DFT results

With r2SCAN+U, we obtain for triclinic ZnNiF4 [P-1] a rms displacement at 298 K (Zn, a) of 0.091 Å, a rms displacement at 298 K (Zn, b) of 0.096 Å, a rms displacement at 298 K (Zn, c) of 0.083 Å, a rms displacement at 298 K (Ni, a) of 0.084 Å, a rms displacement at 298 K (Ni, b) of 0.094 Å and a rms displacement at 298 K (Ni, c) of 0.081 Å.